Calculated properties

With r2SCAN+rVV10, we obtain for a-C$_{56}$H$_{28}$O$_5$Si$_{11}$ (mass density 1.690 g cm⁻³) (remark: a learned potential made the glass) a pressure of -0.6 GPa.
With r2SCAN+rVV10, we obtain for a-SiYCaO$_x$N$_y$ (Si:Y:Ca = 55:36:9, O:N = 47:53) (remark: a learned potential made the glass; this method failed its lab check; its conductivities tend to be low) a Allen-Feldman thermal conductivity (600 K) of 0.949 W/(m K).
Calculations on a-Ge$_9$Se$_{28}$Te$_{63}$ with r2SCAN with HSE06's shift (remark: a learned potential made the glass; this method failed a lab check: Tauc gap, between like materials) yield a calculated Tauc gap of 0.660 eV.
With a learned potential, we obtain for a-Sb$_{12}$Se$_{48.8}$Si$_{14}$Te$_{25.2}$ a density of 4.457 g/cm³ and a number density of 30.086 atoms/nm³.
With r2SCAN+rVV10, we obtain for a-Ge$_{26}$Si$_{39}$Te$_{35}$ (remark: a learned potential made the glass; this method failed its lab check; its conductivities tend to be low) a Allen-Feldman thermal conductivity (100 K) of 0.152 W/(m K), a Allen-Feldman thermal conductivity (150 K) of 0.166 W/(m K), a Allen-Feldman thermal conductivity (200 K) of 0.172 W/(m K), a Allen-Feldman thermal conductivity (250 K) of 0.176 W/(m K), a Allen-Feldman thermal conductivity (400 K) of 0.180 W/(m K) and a Allen-Feldman thermal conductivity (500 K) of 0.181 W/(m K).
Calculations on a-In$_{0.56}$Al$_{0.24}$Zn$_{0.2}$O$_{1.4}$ with r2SCAN+rVV10 (remark: a learned potential made the glass) yield an electronic dielectric constant of 4.00 and a static dielectric constant of 14.4.
Calculations on amorphous Zr61W39 with r²SCAN (remark: a learned potential made the glass; some cells are partly ordered; this method failed its lab check) yield a total thermal conductivity (100 K) of 2.10 W/(m K), a total thermal conductivity (150 K) of 2.98 W/(m K), a total thermal conductivity (200 K) of 3.84 W/(m K), a total thermal conductivity (250 K) of 4.69 W/(m K), a total thermal conductivity (400 K) of 7.28 W/(m K) and a total thermal conductivity (500 K) of 9.03 W/(m K).
With r2SCAN+rVV10, we obtain for a-Si$_{0.6}$Mg$_{0.4}$O$_{1.6}$ (remark: a learned potential made the glass) a harmonic heat capacity (100 K) of 0.275 J/(g K), a harmonic heat capacity (150 K) of 0.446 J/(g K), a harmonic heat capacity (200 K) of 0.587 J/(g K), a harmonic heat capacity (250 K) of 0.700 J/(g K), a harmonic heat capacity (300 K) of 0.791 J/(g K) and a harmonic heat capacity (400 K) of 0.924 J/(g K).
Calculations on Fe$_{In}$ in a-O$_{0.6}$In$_{0.4}$ with HSE (remark: this method missed its lab check; a learned potential made the glass; often inside a band) yield a standard deviation over sites of the vertical level above valence band (charge 0 to +1) of 0.17 eV.
Calculations on V$_{Si}$ in a-O$_{0.6364}$La$_{0.1818}$Si$_{0.1818}$ with HSE (remark: this method missed its lab check; a learned potential made the glass) yield a standard deviation over sites of the vertical level above valence band (charge -3 to -4) of 0.35 eV and a standard deviation over sites of the vertical level above valence band (charge -4 to -3) of 0.17 eV.
With r2SCAN with HSE06's shift, we obtain for a-Ge$_{23}$Sb$_{22}$Se$_{47}$Sn$_8$ (remark: a learned potential made the glass; this method failed a lab check: Tauc gap, between like materials) a calculated Tauc gap of 0.842 eV.
Calculations on a-BCaSiO$_x$N$_y$ (B:Ca:Si = 62:21:17, O:N = 68:32) with r2SCAN+rVV10 (remark: a learned potential made the glass) yield a harmonic heat capacity (100 K) of 0.292 J/(g K), a harmonic heat capacity (150 K) of 0.449 J/(g K), a harmonic heat capacity (200 K) of 0.584 J/(g K), a harmonic heat capacity (250 K) of 0.700 J/(g K), a harmonic heat capacity (300 K) of 0.801 J/(g K) and a harmonic heat capacity (400 K) of 0.960 J/(g K).